Calculated properties

r2SCAN molecular dynamics gives the recoil ejection of GeCl from the surface of Si0.5Ge0.5(100)-(2×1), with one Cl on each dimer atom (kick along the outward normal to the group GeCl as a whole, which has 1 Ge-Ge and 2 Ge-Si bonds to the surface and whose Ge lies 2.07 Å below the highest atom, 1.22 nm² cell at 0 K, one trajectory after a recoil of 7.664 eV) a GeCl kinetic energy perpendicular to the surface at 15.04 fs of 6.76 eV, a GeCl kinetic energy perpendicular to the surface at 30.61 fs of 4.94 eV, a GeCl kinetic energy perpendicular to the surface at 48.22 fs of 3.38 eV, a GeCl kinetic energy perpendicular to the surface at 72.8 fs of 2.51 eV, a GeCl kinetic energy perpendicular to the surface at 96.65 fs of 1.99 eV and a GeCl kinetic energy perpendicular to the surface at 124.47 fs of 1.52 eV.